Task: estimate the DFT-r2SCAN result for hexagonal In1 S2 Ta1 (P6₃/mmc, #194).
Answer: absorptive part of the interband relative permittivity at 3 eV 7.0 and absorptive part of the interband relative permittivity at 5 eV 8.4

Task: estimate the DFT-r2SCAN result for orthorhombic Ga3 Mg5 (Fmmm, #69).
Answer: absorptive part of the interband relative permittivity at 0.5 eV 93, absorptive part of the interband relative permittivity at 0.75 eV 79, absorptive part of the interband relative permittivity at 1 eV 42, absorptive part of the interband relative permittivity at 1.25 eV 35, absorptive part of the interband relative permittivity at 1.5 eV 33 and absorptive part of the interband relative permittivity at 2 eV 26

Task: estimate the DFT-r2SCAN result for cubic Ni2 Sn1 Zr1 (Fm3̄m, #225).
Answer: absorptive part of the interband relative permittivity at 3 eV 15 and absorptive part of the interband relative permittivity at 5 eV 11

Task: estimate the DFT-r2SCAN result for trigonal Au1 C1 Hf3 N1 (P3̄m1, #164).
Answer: absorptive part of the interband relative permittivity at 0.5 eV 86, absorptive part of the interband relative permittivity at 0.75 eV 54, absorptive part of the interband relative permittivity at 1 eV 35, absorptive part of the interband relative permittivity at 1.25 eV 26, absorptive part of the interband relative permittivity at 1.5 eV 25 and absorptive part of the interband relative permittivity at 2 eV 16

Q: What does DFT-r2SCAN give for BaCa2MgPd (P4/mmm)?
A: The absorptive part of the interband relative permittivity at 3 eV is 4.7 and the absorptive part of the interband relative permittivity at 5 eV is 3.1.

Task: estimate the DFT-r2SCAN result for monoclinic Co1 Ir1 La8 Ni2 (P2/m, #10).
Answer: absorptive part of the interband relative permittivity at 0.5 eV 48, absorptive part of the interband relative permittivity at 0.75 eV 42, absorptive part of the interband relative permittivity at 1 eV 38, absorptive part of the interband relative permittivity at 1.25 eV 31, absorptive part of the interband relative permittivity at 1.5 eV 24 and absorptive part of the interband relative permittivity at 2 eV 17

Task: estimate the DFT-r2SCAN result for hexagonal Au15 Pt1 (P6̄m2, #187).
Answer: absorptive part of the interband relative permittivity at 0.5 eV 44, absorptive part of the interband relative permittivity at 0.75 eV 16, absorptive part of the interband relative permittivity at 1 eV 10, absorptive part of the interband relative permittivity at 1.25 eV 8.9, absorptive part of the interband relative permittivity at 1.5 eV 9.1 and absorptive part of the interband relative permittivity at 2 eV 7.2

Q: What does DFT-r2SCAN give for rhombohedral Al12 Pd6 Sr1 (R3̄m, #166)?
A: The absorptive part of the interband relative permittivity at 3 eV is 17 and the absorptive part of the interband relative permittivity at 5 eV is 5.9.

Q: What does DFT-r2SCAN give for YRh4In3 (P4/mmm)?
A: The absorptive part of the interband relative permittivity at 0.5 eV is 55, the absorptive part of the interband relative permittivity at 0.75 eV is 32, the absorptive part of the interband relative permittivity at 1 eV is 24, the absorptive part of the interband relative permittivity at 1.25 eV is 23, the absorptive part of the interband relative permittivity at 1.5 eV is 23 and the absorptive part of the interband relative permittivity at 2 eV is 20.

Task: estimate the DFT-r2SCAN result for cubic Mg1 Rh7 (Fm3̄m, #225).
Answer: absorptive part of the interband relative permittivity at 0.5 eV 209, absorptive part of the interband relative permittivity at 0.75 eV 91, absorptive part of the interband relative permittivity at 1 eV 63, absorptive part of the interband relative permittivity at 1.25 eV 53, absorptive part of the interband relative permittivity at 1.5 eV 39 and absorptive part of the interband relative permittivity at 2 eV 20

Task: estimate the DFT-r2SCAN result for tetragonal Ni2 Te1 Y5 (I4/mcm, #140).
Answer: absorptive part of the interband relative permittivity at 3 eV 9.3 and absorptive part of the interband relative permittivity at 5 eV 8.0

Q: What does DFT-r2SCAN give for monoclinic Al6 Ga1 Hf2 (C2/m, #12)?
A: The absorptive part of the interband relative permittivity at 3 eV is 22 and the absorptive part of the interband relative permittivity at 5 eV is 8.8.

Q: What does DFT-r2SCAN give for trigonal As2 Ni3 Y1 (P3̄m1, #164)?
A: The absorptive part of the interband relative permittivity at 0.5 eV is 45, the absorptive part of the interband relative permittivity at 0.75 eV is 45, the absorptive part of the interband relative permittivity at 1 eV is 20, the absorptive part of the interband relative permittivity at 1.25 eV is 9.3, the absorptive part of the interband relative permittivity at 1.5 eV is 8.9 and the absorptive part of the interband relative permittivity at 2 eV is 12.

Task: estimate the r2SCAN+rVV10 result for La5Bi4Se (Immm).
Answer: absorptive part of the interband relative permittivity at 3 eV 11 and absorptive part of the interband relative permittivity at 5 eV 9.7

Task: estimate the DFT-r2SCAN result for tetragonal Ga3 Hf1 Ni4 (P4/mmm, #123).
Answer: absorptive part of the interband relative permittivity at 3 eV 13 and absorptive part of the interband relative permittivity at 5 eV 11

Task: estimate the DFT-r2SCAN result for trigonal Ga1 Sc3 Zn2 (P3̄m1, #164).
Answer: absorptive part of the interband relative permittivity at 0.5 eV 7.7, absorptive part of the interband relative permittivity at 0.75 eV 3.0, absorptive part of the interband relative permittivity at 1 eV 6.8, absorptive part of the interband relative permittivity at 1.25 eV 16, absorptive part of the interband relative permittivity at 1.5 eV 25 and absorptive part of the interband relative permittivity at 2 eV 23

Task: estimate the DFT-r2SCAN result for monoclinic Al2 In4 Sr3 (C2/m, #12).
Answer: absorptive part of the interband relative permittivity at 0.5 eV 46, absorptive part of the interband relative permittivity at 0.75 eV 24, absorptive part of the interband relative permittivity at 1 eV 19, absorptive part of the interband relative permittivity at 1.25 eV 24, absorptive part of the interband relative permittivity at 1.5 eV 24 and absorptive part of the interband relative permittivity at 2 eV 28

Task: estimate the DFT-r2SCAN result for orthorhombic Au1 Ca1 Pd1 Sr1 (Amm2, #38).
Answer: absorptive part of the interband relative permittivity at 3 eV 6.0 and absorptive part of the interband relative permittivity at 5 eV 4.2

Q: What does DFT-r2SCAN give for orthorhombic Ca1 In1 Ir1 Sn1 (Amm2, #38)?
A: The absorptive part of the interband relative permittivity at 3 eV is 13 and the absorptive part of the interband relative permittivity at 5 eV is 7.8.

Q: What does DFT-r2SCAN give for BaPd2Cu3 (P6/mmm)?
A: The absorptive part of the interband relative permittivity at 0.5 eV is 3.5, the absorptive part of the interband relative permittivity at 0.75 eV is 14, the absorptive part of the interband relative permittivity at 1 eV is 24, the absorptive part of the interband relative permittivity at 1.25 eV is 26, the absorptive part of the interband relative permittivity at 1.5 eV is 24 and the absorptive part of the interband relative permittivity at 2 eV is 13.

Q: What does DFT-r2SCAN give for orthorhombic Bi2 In8 Zn1 (Immm, #71)?
A: The absorptive part of the interband relative permittivity at 3 eV is 8.6 and the absorptive part of the interband relative permittivity at 5 eV is 2.1.

Task: estimate the DFT-r2SCAN result for hexagonal Ca1 Ga6 Ni4 (P6̄m2, #187).
Answer: absorptive part of the interband relative permittivity at 3 eV 11 and absorptive part of the interband relative permittivity at 5 eV 8.4

Q: What does DFT-r2SCAN give for orthorhombic Al1 Ca3 Pd3 (Cmcm, #63)?
A: The absorptive part of the interband relative permittivity at 3 eV is 5.2 and the absorptive part of the interband relative permittivity at 5 eV is 4.1.

Q: What does DFT-r2SCAN give for Ca4RhIn (C2/c)?
A: The absorptive part of the interband relative permittivity at 3 eV is 6.8 and the absorptive part of the interband relative permittivity at 5 eV is 3.8.